Simulation summary

crystal  symmetry  system  method  remark  ω_max(Γ) [1/cm]
Ga2Cu2Se3Te  C2  +3.6% shear strain between [100] and [010]  r2SCAN meta-GGA  without LO-TO splitting  241